Within PBE+D3(BJ), a freestanding sheet of W3S4Se2 (Cm) (number of layers: 4) (remark: doubtful) is found to have a CBM depth below vacuum of 3.40 eV.
Within RPBE, the (110) face of chalcopyrite copper indium ditelluride (4.4 Å slab) is found to have a CBM depth below vacuum of 3.74 eV.